Simulation summary

H2HgNCl (Pmma), +1% uniaxial strain along [010] | rVV10 | E(ε) − E(0) 0.097 meV per atom | axial stress under uniaxial loading (tensile positive) 0.211 GPa
ordered GaP₀.₅As₀.₅ (P3m1, no. 156), +1% biaxial strain in the (0001) plane, other dimensions held | SevenNet-0 (machine-learned potential) | E(ε) − E(0) 2.086 meV per atom | average in-plane stress (tensile positive) 1.477 GPa
Cu₂SiS₃ (Cmc2₁, no. 36), -3% biaxial strain in the (001) plane | vdW-DF | E(ε) − E(0) 14.60 meV per atom | average in-plane stress (tensile positive) -4.189 GPa
AZTS (I4̄2m, no. 121), +1.5% biaxial strain in the (001) plane, other dimensions held | PET-OMAD-S (machine-learned potential) | E(ε) − E(0) 3.919 meV per atom | average in-plane stress (tensile positive) 1.811 GPa
KAg₃ZrSe₄ (P4̄3m, no. 215), +1.6% uniaxial strain along [110] | PET-OMat-S (machine-learned potential) | E(ε) − E(0) 0.288 meV per atom | axial stress under uniaxial loading (tensile positive) 0.181 GPa
rhombohedral barium bismuth oxide, +2.25% biaxial strain in the (11-20) plane | LDA (remark: doubtful: the cells may differ in a second way, such as a distortion that only some of them made, so their differences needn't come from the stated change) | E(ε) − E(0) 0.399 meV per atom
Si₄C₃Ge (P4̄3m, no. 215), -3% biaxial strain in the (001) plane | LDA | E(ε) − E(0) 23.25 meV per atom | average in-plane stress (tensile positive) -10.55 GPa
CuBS₂ (I4̄2d, no. 122), +3% biaxial strain in the (110) plane | PBEsol | E(ε) − E(0) 19.76 meV per atom | average in-plane stress (tensile positive) 7.357 GPa
ordered Cd₀.₂₅Hg₀.₂₅Zn₀.₅Se (Cm, no. 8), +2% uniaxial strain along [100], other dimensions held | Stillinger-Weber (force field) | E(ε) − E(0) 3.186 meV per atom | axial stress under uniaxial loading (tensile positive) 1.970 GPa
MoRu4Co (R3), +1.6% biaxial strain in the (0001) plane, other dimensions held | PET-OMat-S (machine-learned potential) | E(ε) − E(0) 12.84 meV per atom | average in-plane stress (tensile positive) 8.840 GPa
kotulskite (PdTe) (P63/mmc), -1.2% uniaxial strain along [1-100] | PET-OMat-S (machine-learned potential) | E(ε) − E(0) 0.541 meV per atom | axial stress under uniaxial loading (tensile positive) -0.646 GPa
TiNb₂Mn₃ (P4/mmm, no. 123), +1% uniaxial strain along [100], other dimensions held | SevenNet-l3i5 (machine-learned potential) | E(ε) − E(0) 1.097 meV per atom | axial stress under uniaxial loading (tensile positive) 2.486 GPa
NaSr₂AcTe₂Se₂ (P2/m, no. 10), +3% uniaxial strain along [010] | LAK | E(ε) − E(0) 5.752 meV per atom | axial stress under uniaxial loading (tensile positive) 1.743 GPa
cristobalite-type germanium(IV) oxide (P4₁2₁2, no. 92), -1% biaxial strain in the (100) plane | PBEsol | E(ε) − E(0) 0.459 meV per atom | average in-plane stress (tensile positive) -0.500 GPa
Cu₃VS₃Se (R3m, no. 160), -0.75% uniaxial strain along [11-20] | WC | E(ε) − E(0) 0.186 meV per atom | axial stress under uniaxial loading (tensile positive) -0.397 GPa
AuAlS2 (C2/c), -1.5% biaxial strain in the (001) plane | r2SCAN | E(ε) − E(0) 3.469 meV per atom | average in-plane stress (tensile positive) -1.934 GPa
delta-Pd2Al3 (P-3m1), +1% biaxial strain in the (11-20) plane | EAM (force field) | E(ε) − E(0) -3.408 meV per atom | average in-plane stress (tensile positive) -2.132 GPa
gallium monoarsenide, +1.2% uniaxial strain along [111] | PET-OMat-S+D3(BJ) (machine-learned potential) | E(ε) − E(0) 1.275 meV per atom | axial stress under uniaxial loading (tensile positive) 1.465 GPa
BiSbGeO₅ (Cm, no. 8), +2.4% uniaxial strain along [001], other dimensions held | CHGNet 0.3.0+D3(BJ) (machine-learned potential) | E(ε) − E(0) 2.603 meV per atom | axial stress under uniaxial loading (tensile positive) 2.236 GPa
ScInAlN₃ (P3m1, no. 156), -2.25% uniaxial strain along [1-100], other dimensions held | r2SCAN | E(ε) − E(0) 7.866 meV per atom | axial stress under uniaxial loading (tensile positive) -10.15 GPa
Zr₄CN (Cmmm, no. 65), -2% biaxial strain in the (010) plane | PET-OMAD-S (machine-learned potential) | E(ε) − E(0) 16.22 meV per atom | average in-plane stress (tensile positive) -8.098 GPa
tricalcium tungstate (C2/m, no. 12), +3% uniaxial strain along [100], other dimensions held | PBEsol | E(ε) − E(0) 7.715 meV per atom | axial stress under uniaxial loading (tensile positive) 6.160 GPa
Ba₂H₃Br (P3̄m1, no. 164), +4.5% shear strain between [11-20] and [1-100] | AM05 | E(ε) − E(0) 2.743 meV per atom | shear stress 0.915 GPa
HgZnS2 (Pna21), -1% biaxial strain in the (001) plane | Stillinger-Weber (force field) | E(ε) − E(0) 1.411 meV per atom | average in-plane stress (tensile positive) -1.048 GPa
CN (Pnnm, no. 58), -3% biaxial strain in the (010) plane | r2SCAN | E(ε) − E(0) 37.84 meV per atom | average in-plane stress (tensile positive) -34.17 GPa
cubic Laves phase NbCr₂, +2.4% uniaxial strain along [110] | PET-OMat-S (machine-learned potential) | E(ε) − E(0) 3.998 meV per atom | axial stress under uniaxial loading (tensile positive) 3.895 GPa
3C-carborundum, +0.5% biaxial strain in the (111) plane | GFN1-xTB (tight binding) | E(ε) − E(0) 0.860 meV per atom | average in-plane stress (tensile positive) 2.440 GPa
LuMgNO (P4/mmm, no. 123), +3% biaxial strain in the (110) plane | PET-OMAD-S (machine-learned potential) | E(ε) − E(0) 20.34 meV per atom | average in-plane stress (tensile positive) 8.553 GPa
cubic zinc dioxide, +2% biaxial strain in the (001) plane | PBEsol | E(ε) − E(0) 5.588 meV per atom | average in-plane stress (tensile positive) 4.428 GPa
Sr4Ti3O10 (I4/mmm), +0.5% biaxial strain in the (001) plane | PET-OMAD-S (machine-learned potential) | E(ε) − E(0) 0.589 meV per atom | average in-plane stress (tensile positive) 1.513 GPa
titanium(IV) oxide-II (Pbcn, no. 60), +2.4% uniaxial strain along [010] | Buckingham (force field) | E(ε) − E(0) 3.884 meV per atom | axial stress under uniaxial loading (tensile positive) 5.183 GPa
MgGa₂Se₃Te (P1, no. 1), +1.5% uniaxial strain along [010], other dimensions held | vdW-DF2 | E(ε) − E(0) 1.001 meV per atom | axial stress under uniaxial loading (tensile positive) 0.677 GPa